hydroxylated monoclinic HfO2(-111) surface (2.3 terminal OH/nm², 2.3 bridging OH/nm²), C atom (bonded to 3 H and C; one of 3 alike) of intact adsorbed AlEt3, adsorbate coverage of 0.76 per nm²
functional: PBEsol ΔSCF on r2SCAN+rVV10 geometries
remark: its lab check passed, but had no case like this; a bond of the surface opens
C 1s core-level binding energy (CLBE, from the surface's pre-adsorption vacuum level, aligned to one measured peak): 289.30 eV

bare amorphous InGaZnO4 substrate, C atom (in C5H5; bonded to H and 2 C, and to In of the surface) of reacted MgCp2 (split into C5H5Mg (on O and Zn) and C5H5 (on In)), adsorbate coverage of 0.86 per nm²
functional: r2SCAN ΔSCF on r2SCAN+rVV10 geometries
remark: its lab check passed, but had no case like this; one small patch, and a learned potential made the glass; other products may be lower
C 1s core-level binding energy (CLBE, from the surface's pre-adsorption vacuum level, aligned to one measured peak): 289.78 eV

Ru(0001)-(2×2) with 0.25 ML of O in hcp sites, C atom (bonded to 2 H, O and C; one of 4 alike) of intact adsorbed Si(OEt)4, adsorbate coverage of 0.99 per nm²
functional: r2SCAN ΔSCF on r2SCAN+rVV10 geometries
remark: its lab check passed, but had no case like this; the hole is probably overscreened in this small cell
C 1s BE (vs. E_F, one-point calibration to experiment): 286.37 eV

amorphous SiO2 with 4.1 OH per nm², C atom (in a molecule with no bond to the surface; bonded to H, O and 2 C) of intact adsorbed iPrOH, coverage 0.69 per nm²
functional: HSE06 ΔSCF on r2SCAN+rVV10 geometries
remark: its lab check passed, but had no case like this; one small patch, and a learned potential made the glass; the surface is metastable, as it has a lower form
C 1s core-level binding energy (CLBE, from the surface's pre-adsorption vacuum level, aligned to one measured peak): 292.11 eV

gaseous tris(tert-butoxo)bismuth (Bi(OtBu)3), C atom (bonded to O and 3 C; one of 3 alike), isolated molecule
functional: HSE06 ΔSCF on r2SCAN+rVV10 geometries
remark: its lab check passed, but lacked some of these elements
C 1s XPS binding energy on the vacuum scale with single-line experimental calibration: 291.71 eV
ΔE_B(C 1s) relative to C bound to 4 H in CH4(g): 0.87 eV

adsorbate-free W(110), C atom (bonded to 2 H, C and Ru; one of 2 alike) of intact adsorbed tricarbonyl(2,3-dimethylbutadiene)ruthenium, adsorbate coverage of 0.88 per nm²
functional: r2SCAN ΔSCF on r2SCAN+rVV10 geometries
remark: its lab check passed, but had no case like this; at best metastable, as a reacted form is lower
C 1s BE (vs. E_F, one-point calibration to experiment): 283.68 eV

0.5 ML O(3-fold hollow)/Mo(110)-(2×1), C atom (in C2H6Al; bonded to 3 H and Al; one of 2 alike) of reacted AlMe3 (split into C2H6Al (on O) and CH3 (on Mo)), adsorbate coverage of 0.89 per nm²
functional: RPBE ΔSCF on r2SCAN+rVV10 geometries
remark: its lab check passed, but had no case like this; other products may be lower
C 1s BE (vs. E_F, one-point calibration to experiment): 283.36 eV

(0001)-oriented β-Si3N4 with surface concentrations of 6.0 × 10¹⁴ NH2/cm² and 6.0 × 10¹⁴ NH/cm², C atom (bonded to 3 H and Al) of intact adsorbed AlMeCl2, adsorbate coverage of 0.67 per nm²
functional: PBEsol ΔSCF on r2SCAN+rVV10 geometries
remark: its lab check passed, but had no case like this
C 1s core-level binding energy (CLBE, from the surface's pre-adsorption vacuum level, aligned to one measured peak): 287.50 eV